Simulation summary

crystal, space group, system, method, remark, result
La2Pd2Pb, P4/mbm, r2SCAN structure, DFT-HSE06, -, v_F (Fermi-surface average) 5.96 ×10⁵ m/s
self-trapped holes (a peroxide at charge +2) in amorphous In-Ga-Zn oxide (In:Ga:Zn = 4:1:1), -, "mean over sites at the top of the valence band, Fermi level at the conduction band minimum, against the perfect film", DFT-HSE06, "a learned potential made the glass; not checked against measurements, and a related check on crystals missed", formation energy in charge state +2 2.49 eV
bare monoclinic ZrO2(-111) substrate, -, "ordered monolayer of the carboxylic acid C11H5F17O2 (R-COOH → RCOO* + H*, R = 1H,1H,2H,2H-perfluorodecyl, H* on a surface anion), 3-molecule cell, 3.38 molecules/nm²", r²SCAN+rVV10 on rev-vdW-DF2 geometries, this kind of calculation missed its lab check; such changes were mostly too negative, "ΔΦ (vacuum level shift, no band bending) -0.15 eV"
gas-phase reaction ScCp2(hmds) → ScCp2 + hmds, -, hmds: bis(trimethylsilyl)amido, ωB97M(2)//PBE0-D3(BJ), not checked against measurements, enthalpy of bond dissociation at 298 K 430.9 kJ mol⁻¹
unimolecular decomposition SbS2⁻ → S + SbS⁻ in vacuum, -, -, ωB97M-V//ωB97X-D3(BJ), not checked against measurements, dissociation energy D_0 4.06 eV
CH2CHCH on Al/Co-terminated CoAl(110), -, -, rev-vdW-DF2, -, adsorbate net charge from Bader charge analysis -0.87 e; Δφ on adsorption at 0.91 nm² per adsorbate -0.48 eV; ω_max of the adsorbate (harmonic) 3070 cm-1
a free-standing (101) film of 8 cation layers cut from polar orthorhombic (Pca21) HfO2, -, "polar axis c, 1×2 cell, with 1 × (O²⁻ added on the positive face and O²⁻ taken off on the negative face) per 73 Å² cell", one-shot HSE06 on r²SCAN+rVV10 orbitals and geometries, not checked against measurements, "surface energy (mean of both faces) 1.8 J m⁻²; ΔE vs. bulk monoclinic (P21/c) 570.5 meV per cation; energy of the parent bulk crystal relative to the bulk monoclinic (P21/c) phase 71.9 meV per cation; reaction energy ΔE_r for placing charges on the bare slab's two surfaces (per pair, exothermic if negative) -1.592 eV; ionisation potential shift relative to the clean slab (measured from the bulk valence band maximum, averaged over the two faces) 0.09 eV"
the gas-phase dissociative ionization e⁻ + ZrCpMe → ZrCp⁺ + CH3 + 2 e⁻, -, -, ωB97M-V//ωB97X-D3(BJ), not checked against measurements, thermochemical threshold at 0 K 8.45 eV
gas-phase reaction AuCl(OH2) → AuCl + H2O, -, -, a collision-limit estimate on CCSD(T)//PBE0-D3(BJ), not checked against measurements, upper-limit estimate of log10(k_∞ / s⁻¹) at T = 200 °C 4.4; upper-limit estimate of log10(k_∞ / s⁻¹) at T = 300 °C 6.5; upper-limit estimate of log10(k_∞ / s⁻¹) at T = 400 °C 8.0
CH3N adsorbed on W(110), -, -, rev-vdW-DF2, -, minimum bond length from adsorbed-species nitrogen to surface tungsten 2.10 Å; d(C–H) in the adsorbate 1.10 Å; d(C–N) in the adsorbate 1.47 Å
Si(100)-(2×1) with one OH and one H on each dimer (OH all on the same side of the row) and adsorbed NH3, -, "molecular adsorption, coverage 0.85 nm⁻²", RPA@PBEsol//r²SCAN+rVV10, not checked against measurements, "energy of adsorption, negative when adsorption is favorable -0.56 eV"
am-InGaZnO4, -, "Zn atom (bonded to 4 O; 3.83 Å from the defect) at an O vacancy holding two H (charge +2; as one H on metal and a hydroxyl; the missing O was bonded to 1 In, 1 Ga and 1 Zn; nearest metals Zn at 1.9 Å, Ga at 2.0 Å, In at 2.5 Å, Ga at 2.7 Å and Ga at 3.1 Å)", DFT-r2SCAN, such values missed their lab check; a learned potential made the glass, nuclear quadrupole coupling constant C_Q of ⁶⁷Zn 20.7 MHz; quadrupole asymmetry parameter η 0.38
gas-phase reaction BiH2(NCO) → BiH + HNCO, -, -, PBE0-D3(BJ), -, "imaginary frequency of the transition state (absolute value) 1330 cm-1; length of the Bi-H bond being cleaved at the first-order saddle point 1.908 Å; length of the Bi-N bond being cleaved at the first-order saddle point 2.332 Å; d_TS(N-H), forming bond 1.385 Å"
monoclinic P21/c Hf0.5Zr0.5O2, -, "epitaxial constraint: polar phase (101), biaxial strain +2%, orientation of lowest energy for this phase, 1 SQS, Hf16Zr16O64", DFT-PBEsol, not checked against measurements, "ε_r^S (static, mean) 19.7; static permittivity normal to the film (at fixed strain, with its long axis at about 45° to the film's normal, its twofold axis in the film's plane and the normal within its obtuse angle) 21.6; direction-averaged optical permittivity 5.29; smallest principal value of ε_r^S (static) 17.0; middle principal static relative permittivity at fixed strain 19.6; highest principal static k value at fixed strain 22.4"
β-Si3N4, P63/m, "interstitial Si, charge +3, spin 1/2, about Cs symmetry, nucleus: Si with 3 N at 1.74 to 1.93 Å and 1 Si at 2.46 Å, part of the defect and with the most spin", r²SCAN on HSE06 geometries, -, site spin magnetisation (Voronoi-cell integration) 0.567 electrons
CCHC(O)CHCC(ads) → CCCHCO(ads) + CHC(ads) on Mo(110), -, -, harmonic transition-state theory on rev-vdW-DF2, this method missed its lab check on barriers, decadic logarithm of the forward rate coefficient in s⁻¹ at 200 °C 2.4; decadic logarithm of the forward rate coefficient in s⁻¹ at 300 °C 4.4; decadic logarithm of the forward rate coefficient in s⁻¹ at 400 °C 5.7; base-10 logarithm of the per-site reverse rate constant in s⁻¹ at 300 °C and unit coverages -0.4
reaction C2H6* → 2 CH3* on Si-terminated C49-TiSi2(021) (axes a < c < b), -, -, RPBE//rev-vdW-DF2, not checked against measurements, reaction energy for separately adsorbed reactants and products -0.50 eV
the gas-phase silylation ZnCl2 + SiHCl3 → Zn(SiCl3)Cl + HCl, -, -, ωB97X-D3(BJ), -, "bond length r(Zn–Cl) (reactant 1, reacting bond) 2.08 Å; Mayer bond order of the reacting Zn-Cl bond in the first reactant 1.10; Hirshfeld partial charge on the Zn atom of the first reactant 0.56 e; H–Si interatomic distance for the bond undergoing reaction in the second reactant 1.47 Å; Mayer bond order of the reacting H-Si bond in the second reactant 0.94"
aqueous cleavage of the Si-O bond of Si(OH)3-OH by water (helped by H3PO4), -, "explicit solvation by 3 further H2O, 1 mol dm⁻³ etchant, associative mechanism as an alternative to the lowest route found", ωB97M-V/C-PCM//B3LYP-D4, this method missed its lab check, largest free energy barrier at 25 °C measured from the reactants or any preceding minimum 94.2 kJ mol⁻¹
gaseous SiF2(acac), -, name: (acetylacetonato)difluorosilicon, ωB97M-V//ωB97X-D3(BJ), not checked against measurements, adiabatic electron affinity (EA_a) 0.41 eV
tetragonal P42/nmc Hf0.5Zr0.5O2 with Si substituting 9.38% of the cations, -, "fully relaxed, single Zr15Hf14Si3O64 SQS", DFT (LDA), "not checked against measurements; the tetragonal cell is distorted, and is tetragonal only on average; the cell is held, and may deform if free", direction-averaged optical permittivity 5.18
a-In–Ga–Zn–O with cation ratio In:Ga:Zn = 1:3:2, -, "Zn atom (bonded to 4 O; 2.85 Å from the defect) at interstitial H (charge -1; as H on metal; nearest metals Zn at 1.6 Å, Ga at 1.8 Å, Zn at 2.8 Å, Zn at 2.9 Å and Ga at 2.9 Å)", HSE06 on r²SCAN geometries, such values missed their lab check; a learned potential made the glass; usually not the lowest form at this charge, nuclear quadrupole coupling constant C_Q of ⁶⁷Zn 26.3 MHz
conversion of HF and Si(OH)2(CH2Cl)(OSiH3) to SiH3(OH) and SiF(OH)2(CH2Cl) in an aqueous medium, -, "un-ionized molecules at 1 M in pure water, without explicit solvation", PBE0-D3(BJ)/SMD//B3LYP-D4, checked against only a few measurements; the continuum hydrates HF too weakly, reaction Gibbs energy Δ_rG at 25 °C -25.1 kJ mol⁻¹
gaseous ZnEt2(NCMe)⁻, -, "doublet, anion of: (acetonitrile)diethylzinc", ωB97X-D3(BJ), the ion is at best metastable, Zn partial atomic charge (Hirshfeld) 0.40 e; sum of Hirshfeld atomic charges within each ethyl group -0.42 e; Hirshfeld charge on the acetonitrile ligand -0.56 e; Hirshfeld atomic spin population of zinc 0.05; Hirshfeld spin population on each ethyl ligand 0.01; Hirshfeld spin population on the acetonitrile ligand 0.93